At the r2SCAN+rVV10 level, K2SnBr6 (P21/c) shows a dE_g/dP of -59.1 meV/GPa, a calculated volume deformation potential of the band gap aV of 0.91 eV, a calculated change in the smallest direct energy gap per unit volumetric strain of 0.90 eV and a bulk modulus under hydrostatic loading of 15.4 GPa. In experiments on K2SnBr6 (phase not stated), the bulk modulus is 12.5 GPa.